| formula | symmetry | case | functional | remark | result |
|---|---|---|---|---|---|
| (11-20) SnLiBr3 surface | R3c | film thickness 7.2 Å | rev-vdW-DF2 | doubtful: it includes the strain energy of another functional's geometry | surface energy per unit area 0.26 J/m2 |
| ordered Sc3In0.25Al0.75 | P4/mmm | germanium incorporated on the aluminum sublattice (Ge_Al) (site 2 of 2), on 1 of 6 sublattice sites | r2SCAN | - | unit cell dimension a 4.444 angstrom; cell length c 17.74 angstrom; ⟨d⟩ from the doped site to its 12 NNs 3.104 angstrom; ΔV_atom/V_atom -0.743 % |
| CuAg4 | - | (001) slab, ~9 Å slab cut parallel to {111} of the cubic parent structure, with Zn occupying the outermost Ag sites | PBEsol | doubtful | density of electronic states g(E) within roughly 0.2 eV on either side of the Fermi level 0.346 states/eV per atom |
| (100) MgYbGe surface | Pnma | film thickness 3.6 Å | HISS | doubtful: this k-mesh is coarse for a metal | ionization energy 2.90 eV |
| HgZn3Ba8As2P6 | P1 | - | PBEsol | - | Zn–neighbour distance averaged over the 4 closest atoms 2.699 angstrom |
| Ti2CoPd | P4/mmm | (110) surface, 7.9 Å film | r2SCAN+rVV10 | doubtful | density of electronic states g(E) within roughly 0.2 eV on either side of the Fermi level 0.825 states/eV per atom; spin polarization near EF 10.83 %; largest atomic spin magnetic moment 1.410 Bohr magnetons |
| Pd4Pt5Ru | P4/mmm | - | PBEsol | without LO-TO splitting | ω_max(Γ) 225 1/cm |
| (100) CoRh2Fe surface | I-4m2 | film thickness 5.5 Å | HSE06 | - | calculated bandgap energy 0.00 eV |
| (100) CuPdHfSi2 surface | I-4m2 | film thickness 5.6 Å | PBEsol | - | surface energy per unit area 2.11 J/m2 |
| Al2InAs2Sb | P3m1 | neutral antimony vacancy (V_Sb) (next to 1 Al and 3 In), 48-atom simulation cell | r2SCAN | doubtful | net spin magnetic moment per cell 0.354 Bohr magnetons; largest atomic spin magnetic moment 0.050 Bohr magnetons |
| ScYNa2Se4 | P2/m | neutral scandium vacancy (V_Sc), 32-atom supercell, elemental reference states | SCAN+rVV10 | doubtful: it includes the strain energy of another functional's geometry | E_f 8.43 eV |
| (110) AgAuYMg surface | F-43m | film thickness 7.3 Å | HSE12+SOC | doubtful: it includes the strain energy of another functional's geometry | surface energy per unit area 0.98 J/m2 |
| orpiment (As2S3) | P21/c | Te substituting for S (site 1 of 3), 1 in 24 | LDA | doubtful: it includes the strain energy of another functional's geometry | substitutional energy 0.49 eV |
| MgBaS2 | Pnma | - | PBEsol | - | transverse elastic wave velocity in the polycrystal 2.297 km s⁻¹; Debye temperature (elastic) 258.4 K |
| AlNbC | P4/nmm | - | PBEsol+DMFT | - | largest paramagnetic-state d-shell local moment at long times 0.068 Bohr magnetons; largest instantaneous d-shell magnetic moment 1.671 Bohr magnetons; ratio of the quasiparticle effective mass to the band mass 1.043 |
| SnFe2ScO6 | R3 | antimony incorporated on the tin sublattice (Sb_Sn), on 1 of 4 sublattice sites | HSE03 | doubtful: the cells may be in different spin or electronic states, so their differences needn't come from the stated change | net spin magnetic moment per cell 3 Bohr magnetons |
| Zr2Pd4ZnAl | P-3m1 | (10-10) surface, 7.4 Å film | PBEsol | - | density of electronic states g(E) within roughly 0.2 eV on either side of the Fermi level 0.581 states/eV per atom |
| Sn6Au2Pd | - | (100) slab, ≈10-Å-thick layer with the outermost Sn substituted by Pb, indices in the ordered crystal's lattice basis | PBEsol | - | mean nearest-neighbour (NN) spacing 2.750 angstrom; distance between the outermost atomic planes 9.718 angstrom; nearest-neighbor distance between a substituted site and the rest of the film 2.848 angstrom |
| (0001) AuPd3Sb8 surface | R-3 | film thickness 11.3 Å | mBEEF | doubtful: it includes the strain energy of another functional's geometry | surface energy per unit area 0.85 J/m2 |
| (0001) Pt4B surface | R-3m | film thickness 10.5 Å | vdW-DF3-opt2 | - | density of electronic states g(E) within roughly 0.2 eV on either side of the Fermi level 0.729 states/eV per atom |
| (010) SnHgS surface | P21/m | film thickness 6.0 Å | PBEsol | - | surface energy per unit area 0.30 J/m2 |
| (11-20) NiInO3 surface | R3c | film thickness 7.8 Å | PBEsol | doubtful: the gap is so narrow that the bands may be crossed or inverted | calculated bandgap energy 0.05 eV |
| (010) AlGa3BAs5 surface | Cm | film thickness 5.8 Å | PBEsol+D3(BJ) | - | calculated min. direct gap 0.369 eV |
| AlGa5P5As | P1 | silicon incorporated on the phosphorus sublattice (Si_P) (site 5 of 5), on 1 of 10 sublattice sites | HSE06 | - | substitutional energy 1.82 eV |